PBEsol gives Mg-substituted Pbca ZrO2 (antipolar orthorhombic), Mg/(all cations) = 6.25%, compensating O vacancy site fraction = 3.12% (in-plane cell vectors of the polar phase's (001) plane scaled by 0% biaxial strain, own orientation of lowest energy, one special quasi-random Zr30Mg2O62 cell) (remark: not checked against measurements) a minimum pseudocubic lattice parameter of 5.056 Å, a b_pc (a_pc ≤ b_pc ≤ c_pc) of 5.079 Å and a long-axis lattice parameter of the pseudocubic cell of 5.228 Å.
r2SCAN predicts that La-substituted Pbca HfO2 (antipolar orthorhombic), La/(all cations) = 6.25%, compensating O vacancy site fraction = 1.56% (in-plane cell vectors of the polar phase's (001) plane scaled by -3% biaxial strain, own orientation of lowest energy, one special quasi-random Hf30La2O63 cell) (remark: not checked against measurements) has a minimum pseudocubic lattice parameter of 4.905 Å, a b_pc (a_pc ≤ b_pc ≤ c_pc) of 5.123 Å and a long-axis lattice parameter of the pseudocubic cell of 5.310 Å.